Calculated properties

crystal, space group, case, theory, remark, result, observed
RhC6N6H3, P-31m, -, DD-RSH-CAM, -, calculated Eg^dir 9.902 eV, -
Kr, Fm-3m, -, rVV10, -, structural energy difference ΔE relative to the hcp phase 0.01 meV atom⁻¹, -
Au2CuIn, P4/mmm, -, SCAN, -, density of states within about 0.2 eV of the Fermi energy 0.276 states/eV per atom; average Fermi velocity 12.14 10⁵ m/s, -
Al4ZrTi2O12, R-3, uniaxial strain ∥ [11-20]: +1.5%, DFT-HSE06, -, calculated Eg^dir 4.921 eV, -
CaPdSnGe, R3m, -, PET-MAD-S 1.6 (machine-learned potential), without LO-TO splitting, ω_max(Γ) 183 cm^-1, -
Pd3IrGe4, C2/m, -, DFT-r2SCAN, -, calculated E_gap 0.00 eV, -
CaVO2H, P4/mmm, -, SevenNet-l3i5 (machine-learned potential), doubtful: it relaxed to a cell whose proportions differ from the given one's by over 8%, modulus of rigidity (Hill average) 37.65 GPa; Young's modulus (Voigt–Reuss–Hill average) 104.6 GPa; frequency of the highest optical mode at Γ in the computed cell 1994 cm^-1; ν (Hill average) 0.389; longitudinal sound velocity vl (polycrystalline) 7.542 km s⁻¹; shear sound speed (polycrystalline) 3.213 km s⁻¹, -
Zr4RhFe, I422, -, PET-OMat-S (machine-learned potential), -, frequency of the lowest Γ-point optical mode (negative values denote imaginary frequencies) 84.10 cm^-1, -
Pd5Hg, C2/m, -, DFT-PBEsol, -, ⟨d⟩ from the Hg site to its 12 NNs 2.791 Å, -
Sn7STe6, C2/m, -, DFT-HSE06, -, calculated E_gap 0.17 eV, -
SrCuSF, P4/nmm, -, DFT (LDA), doubtful, directionally averaged hole effective mass (harmonic mean) 0.814 m0, -
Na4NiPtSe4, Cm, -, DFT-HSE06, -, calculated Eg^dir 2.361 eV, -
LiNbRuSi, F-43m, -, DFT-r2SCAN, -, formation enthalpy -0.57 eV atom⁻¹, -
Ru2Ge3, R-3c, -0.5% equibiaxial strain in (10-10), DFT-HSE06, -, calculated E_gap 0.87 eV, "unstrained Ru2Ge3 (tetragonal (high-temperature), P-4c2): band gap = 0.34 eV (high-temperature phase, from resistivity, resistivity vs temperature)"
Ca2Rh3Pt, R-3m, -, PET-OMat-S (machine-learned potential), -, formation enthalpy -0.58 eV atom⁻¹, -
Be2Zn3Se2Te3, R3m, -, PET-OMat-S (machine-learned potential), -, incompressibility 52 GPa, -
KPbTa2O6, Fm-3m, -, DFT-HSE06, doubtful: it includes the strain energy of another functional's geometry, formation enthalpy -2.43 eV atom⁻¹, -
chromium diarsenide (CrAs2), Pnnm, uudd state, DFT-PBEsol, -, net magnetization 0.00 μB/atom, -
Pb2RuTaO6, P4/mmm, under 10 GPa, DFT-HSE06, -, maximum local spin moment 0.768 μB, -
ordered In0.5Al0.5Te, I-42d, -, DFT-HSE06, -, lattice parameter a 7.795 Å; lattice parameter c 9.018 Å; ρ 4.812 g cm⁻³; mean nearest-neighbour (NN) spacing 2.817 Å, -
Zn2SiTe4, I-42m, -, DFT-HSE06, -, me* 0.58 m0, -
VAu5As, P4/mmm, in the unit cell of VPd5As, DFT-r2SCAN, -, net magnetization 0.42 μB/atom, -
PbHgSe2, R-3m, -, DFT-r2SCAN, -, formation enthalpy -0.37 eV atom⁻¹, -
CsCl-type yttrium monoantimonide, Pm-3m, -, rVV10, doubtful: it includes the strain energy of another functional's geometry, formation enthalpy -0.77 eV atom⁻¹, "YSb (NaCl type, Fm-3m): formation enthalpy = -53 kcal/mol"